First-principles data

## NiHf<sub>2</sub>Si<sub>3</sub> [Fmmm]
HSE06 results
near-Fermi-level density of states (DOS, window half-width ≈ 0.4 eV): 0.190 states/eV per atom

## Al<sub>2</sub>NbHf<sub>3</sub>C<sub>2</sub> [P3m1]
optB88-vdW results
near-Fermi-level density of states (DOS, window half-width ≈ 0.4 eV): 0.344 states/eV per atom

## Pd<sub>7</sub>B<sub>3</sub> [P6<sub>3</sub>mc], B-site C (C<sub>B</sub>), on 1 of 12 sublattice sites
PBEsol results
near-Fermi-level density of states (DOS, window half-width ≈ 0.4 eV): 0.350 states/eV per atom

## RhCr<sub>2</sub>N [P-6m2], neutral vacancy on the N sublattice (V<sub>N</sub>), 36 atoms per supercell
r2SCAN results
near-Fermi-level density of states (DOS, window half-width ≈ 0.4 eV): 0.929 states/eV per atom

## trivanadium tetrasulfide (V<sub>3</sub>S<sub>4</sub>) [P6<sub>3</sub>/m], S-site F (F<sub>S</sub>) (6-fold site), on 1 of 16 sublattice sites
N12 results
near-Fermi-level density of states (DOS, window half-width ≈ 0.4 eV): 0.615 states/eV per atom

## Sn<sub>3</sub>Zr<sub>2</sub>S<sub>3</sub>Se<sub>7</sub> [Cm], neutral vacancy on the S sublattice (V<sub>S</sub>) (next to 1 Sn and 2 Zr), 30 atoms per supercell
rVV10 results
near-Fermi-level density of states (DOS, window half-width ≈ 0.4 eV): 0.230 states/eV per atom

## Al<sub>5</sub>Ni<sub>2</sub>PtCo<sub>2</sub> [P4mm]
r2SCAN results
near-Fermi-level density of states (DOS, window half-width ≈ 0.4 eV): 0.451 states/eV per atom

## AgPd<sub>2</sub>Zr [P4/mmm], neutral Zr on the Pd site (Zr<sub>Pd</sub>), 32 atoms per supercell
PBEsol results
near-Fermi-level density of states (DOS, window half-width ≈ 0.4 eV): 0.545 states/eV per atom

## Zn<sub>7</sub>Ta [Fm-3m], Zn-site In (In<sub>Zn</sub>) (next to 12 Zn), on 1 of 28 sublattice sites
PBEsol results
near-Fermi-level density of states (DOS, window half-width ≈ 0.4 eV): 0.337 states/eV per atom

## W<sub>4</sub>VGe<sub>2</sub>Si<sub>8</sub> [Fmm2]
PBEsol results
near-Fermi-level density of states (DOS, window half-width ≈ 0.4 eV): 0.244 states/eV per atom

## W3MoGe4Si4 [P4mm], neutral Mo vacancy, 48-atom cell
r2SCAN results
near-Fermi-level density of states (DOS, window half-width ≈ 0.4 eV): 0.187 states/eV per atom

## RhLaMgSi<sub>2</sub> [I-4m2], Si-site Ge (Ge<sub>Si</sub>), on 1 of 10 sublattice sites
r2SCAN+SOC results
near-Fermi-level density of states (DOS, window half-width ≈ 0.4 eV): 0.462 states/eV per atom

## niobium(II) sulfide (NbS) [P3m1], Nb-site Si (Si<sub>Nb</sub>), on 1 of 18 sublattice sites
TASK results
near-Fermi-level density of states (DOS, window half-width ≈ 0.4 eV): 0.547 states/eV per atom

## IrCuAl2 [Cmme], Ga substituting for Al (14-fold site), 1 in 24
r2SCAN results
near-Fermi-level density of states (DOS, window half-width ≈ 0.4 eV): 0.088 states/eV per atom

## TaSnS3Se [P3m1], neutral Se vacancy, 24-atom cell
OFR2 results
near-Fermi-level density of states (DOS, window half-width ≈ 0.4 eV): 0.246 states/eV per atom

## BaAu<sub>2</sub>GeSn [P4/nmm], neutral vacancy on the Ge sublattice (V<sub>Ge</sub>), 30 atoms per supercell
r2SCAN results
near-Fermi-level density of states (DOS, window half-width ≈ 0.4 eV): 0.400 states/eV per atom

## Rh3PtGa2 [P2/m], neutral Pt vacancy, 24-atom cell
HSE06 results
near-Fermi-level density of states (DOS, window half-width ≈ 0.4 eV): 0.480 states/eV per atom

## GaTaSc [P4/nmm], Ga-site Si (Si<sub>Ga</sub>), on 1 of 8 sublattice sites
PBEsol results
near-Fermi-level density of states (DOS, window half-width ≈ 0.4 eV): 0.716 states/eV per atom

## Mn3Pt12Ga [P4/mmm], Ir substituting for Pt (site 3 of 5), 4.17% Ir
r2SCAN results
near-Fermi-level density of states (DOS, window half-width ≈ 0.4 eV): 0.645 states/eV per atom
spin polarization near the Fermi level: 19.50 %
total spin moment per cell: 26.74 μ_B
maximum site-projected spin moment: 4.006 μ_B

## AlCo<sub>2</sub>Si<sub>2</sub> [P-3m1], Si-site Mg (Mg<sub>Si</sub>), 8.33% Mg-doped
PBEsol results
near-Fermi-level density of states (DOS, window half-width ≈ 0.4 eV): 0.444 states/eV per atom

## pentatantalum trisilicide (Ta<sub>5</sub>Si<sub>3</sub>) [Fmmm], Si-site Pt (Pt<sub>Si</sub>) (10-fold site), on 1 of 12 sublattice sites
HSE03 results
near-Fermi-level density of states (DOS, window half-width ≈ 0.4 eV): 0.274 states/eV per atom

## ordered Sn<sub>0.5</sub>Ge<sub>0.1875</sub>Si<sub>0.3125</sub> [Pm], Si-site P (P<sub>Si</sub>) (site 3 of 5), on 1 of 10 sublattice sites
PBEsol results
near-Fermi-level density of states (DOS, window half-width ≈ 0.4 eV): 0.177 states/eV per atom

## ZnCaSi [P6<sub>3</sub>/mmc], neutral vacancy on the Zn sublattice (V<sub>Zn</sub>), 54 atoms per supercell
HSE06 results
near-Fermi-level density of states (DOS, window half-width ≈ 0.4 eV): 0.108 states/eV per atom

## W2TiMoS8 [Pmm2]
r2SCAN+D3(BJ) results
near-Fermi-level density of states (DOS, window half-width ≈ 0.4 eV): 0.255 states/eV per atom